Computed values

Crystal & Space group & Functional & Remark & net magnetic moment μ [Bohr magnetons per atom] \\
\hline
NiOs15As32 & C2/m & r2SCAN & - & 0.00 \\
silver metaniobate & R3c & r2SCAN & - & 0.00 \\
NaTbS$_2$ & R$\bar{3}$m & r2SCAN & 4f moments left out & 0.00 \\
Na$_2$AgAs & Cmcm & r2SCAN+rVV10 & - & 0.00 \\
TiMoTe & P4/nmm & rev-vdW-DF2 & - & 0.00 \\
La2O2(CN2) & P-3m1 & r2SCAN & - & 0.00 \\
Ca$_3$BiBO$_3$ & P6$_3$/mmc & r2SCAN & - & 0.00 \\
Cs3CuWSeS4 & P21/m & PBEsol & - & 0.00 \\